First-principles data

Q: What does PBEsol on r2SCAN geometries give for a single interstitial K atom in a-La2O3 (defect charge +1, E_F at mid-gap, mean over cells (lowest-energy site in each)) (remark: not checked against measurements; a learned potential made the glass; the glass settled further in some cells)?
A: The solution energy (against bulk K) is -1.20 eV and the solution energy (against a free K atom) is -2.13 eV.